When sulfur incorporated on the tellurium sublattice in Zn3Se2Te [P63mc] (dopant: S, 16.7%) is calculated with HSE06 hybrid DFT (remark: doubtful: differences from other cells or methods may come from unequal k-meshes, smearings or other settings), the theoretical widest gap near the Fermi level is 1.501 eV and the theoretical gap between filled and empty levels is 1.501 eV.